1. Ti3TaC2 in R-3m: DFT (r2SCAN) ΔEf -0.69 eV per atom
2. BaGdZn₂Ge₂ in P6₃/mmc: DFT (r2SCAN) ΔEf -0.67 eV per atom
3. La3Ni2B2N3 in I4/mmm: DFT (r2SCAN) ΔEf -1.15 eV per atom
4. Ca₂HgAs₂ in Cmc2₁: r2SCAN+rVV10 ΔEf -1.03 eV per atom
5. Na₂TlBi in Fm-3m: r2SCAN+rVV10 ΔEf -0.37 eV per atom
6. SrZn₂N₂ in P-3m1: hybrid DFT (HSE06) ΔEf -0.29 eV per atom
7. Cs2Na4Zn2O5 in P42/mnm: r2SCAN+rVV10 ΔEf -1.48 eV per atom
8. Bi₅Al₂O₁₂ in C2/m: DFT (r2SCAN) ΔEf -1.67 eV per atom
9. ordered Mg₀.₄Hg₀.₂Zn₀.₄Se in I-4m2: r2SCAN+rVV10 ΔEf -0.94 eV per atom
10. Ta2BC in Cmcm: DFT (r2SCAN) ΔEf -0.74 eV per atom
11. Fe₂₁Al₂B₆ in Fm-3m: DFT (r2SCAN) ΔEf -0.16 eV per atom
12. Ca₇CuPt₂O₁₂ in C2: r2SCAN+rVV10 ΔEf -2.40 eV per atom
13. Sr₂Sn in Pnma: HSEsol ΔEf -0.72 eV per atom
14. Cu₂ZnSiSe₄ (copper zinc silicon selenide) in I-4: r2SCAN+rVV10 ΔEf -0.48 eV per atom
15. HgInAsSe in P-4m2: r2SCAN+rVV10 ΔEf -0.27 eV per atom
16. ScAsTe in Pnma: DFT (r2SCAN) ΔEf -1.10 eV per atom
17. ordered Sr₀.₅Ca₀.₅O₂ in P4/mmm: DFT (r2SCAN) ΔEf -2.05 eV per atom
18. MgGeAs₂ (magnesium germanium arsenide) in I-42d: r2SCAN+rVV10 ΔEf -0.34 eV per atom
19. TiF₃ (titanium(III) fluoride) in C2/c: r2SCAN+U+rVV10 ΔEf -3.68 eV per atom [measured: TiF3 (R-3c): formation enthalpy = -1436.2 kJ/mol, or -3.7213 eV/atom (298 K)]
20. HfMoP in P-62m: DFT (r2SCAN) ΔEf -1.03 eV per atom
21. Sc₂OsAu in Fm-3m: DFT (r2SCAN) ΔEf -0.63 eV per atom
22. CaAs₂ in Pna2₁: DFT (r2SCAN) ΔEf -0.73 eV per atom
23. CaGeF6 in R-3: DFT (r2SCAN) ΔEf -3.30 eV per atom
24. Li₂SiSe₃ in Cmc2₁: DFT (r2SCAN) ΔEf -1.01 eV per atom